Computed values

## C₆₄Si₃₆ glass (2.152 g/cc)
r2SCAN+rVV10 results
remark: a learned potential made the glass
modulus of elasticity: 160.194 GPa
average bond length: 1.808 angstrom
ΔE_f: 0.504 eV atom⁻¹
hydrostatic pressure: -3.782 GPa